At the DFT (r2SCAN) level, RbCO3 (C2/c) shows a hull distance of 45 meV per atom, an E_coh per atom of 4.91 eV atom⁻¹ and a ρ of 3.13 g/cm³.